Compound; System; Theory; Remark; Solute–vacancy binding energy for an adjacent Mo vacancy (positive = attraction) [eV]
K_Mo in a-MoN; averaged over sites; DFT-r2SCAN; "not checked against measurements; a learned potential made the glass; only 1 site gave a value; sites were chosen for an easy hop of the host's atom"; 1.85
Bi_Mo in a-Mo2C; averaged over sites; DFT-r2SCAN; "not checked against measurements; a learned potential made the glass; some hops differ from the host atom's; sites were chosen for an easy hop of the host's atom"; 1.00